DFT results

Compound & Space group & System & Functional & Remark & Result \\
\hline
LaInCu2O4 & P2/m & - & DFT-PBEsol & - & frequency of the highest optical mode at Γ in the computed cell 669.6 cm-1 \\
tetragonal ZrOS & - & - & DFT-PBEsol & without LO-TO splitting & maximum zone-center phonon frequency (no LO-TO splitting) 568 cm-1 \\
Al$_{2}$CoY & Cmcm, no. 63 & under uniaxial strain of +1% in the [100] direction & DFT-PBEsol & - & electronic DOS in a window of about ±0.2 eV centered on the Fermi energy 0.766 states/eV per atom; ΔE vs. the undeformed cell 0.534 meV/atom; axial stress under uniaxial loading (tensile positive) 1.012 GPa \\
GaAlLu$_{6}$N$_{2}$ & Fm-3m, no. 225 & at the lattice parameters of Sc$_{6}$AlGaN$_{2}$ & DFT-HSE06 & without LO-TO splitting & maximum zone-center phonon frequency (no LO-TO splitting) 606 cm-1 \\
Ir$_{3}$Ti$_{5}$ & P4/mmm, no. 123 & - & MACE-MPA-0 (machine-learned potential) & - & softest optical mode frequency at q = 0 (negative if unstable) 62.21 cm-1 \\
tetragonal Mg1 Si1 Te4 Tl2 & I$\bar{4}$2m, no. 121 & ε_[100] = +1.5%, uniaxial & PET-OMat-S (machine-learned potential) & - & ΔE vs. the undeformed cell 0.494 meV/atom; axial stress under uniaxial loading (tensile positive) 0.312 GPa \\
AlGaTe$_{2}$ & P-6m2, no. 187 & - & r²SCAN+D3(BJ) & without LO-TO splitting & maximum zone-center phonon frequency (no LO-TO splitting) 441 cm-1 \\
ZnGePSb & Cc, no. 9 & - & DFT-PBEsol & - & polycrystalline shear wave velocity 2.721 km/s; Debye temperature from elastic constants 314.3 K \\
ZnAu$_{2}$AlBa & I-4m2, no. 119 & - & HSE12s+SOC & - & V/N 23.2 Å³/atom \\
BiPbAu & P3m1, no. 156 & - & DFT-r2SCAN & doubtful: it relaxed to a cell whose proportions differ from the given one's by over 8% & electronic DOS in a window of about ±0.2 eV centered on the Fermi energy 0.342 states/eV per atom; mean magnitude of the group velocity on the Fermi surface 7.684 10⁵ m/s \\
AgK$_{2}$Cs$_{3}$Sb$_{2}$ & R-3m, no. 166 & - & DFT (LDA) & doubtful & harmonic average of the effective mass of holes over crystal directions 1.039 m_0 \\
GeSi3C6 & Cm & at 15 GPa & DFT-PBEsol & - & V/N 9.1 Å³/atom \\